TlGa3As4 [I-42m] / r2SCAN+rVV10 / magnetic moment: 0.00 μB per atom
LiCaLuMgS4 [P2/m] / DFT (PBEsol) / magnetic moment: 0.00 μB per atom